LDA+U predicts that In2TaVO8 in Amm2 (remark: doubtful: it includes the strain energy of another functional's geometry) has an energy of mixing from InVO4 and InTaO4 in the Cmcm structure of 6.803 meV/atom.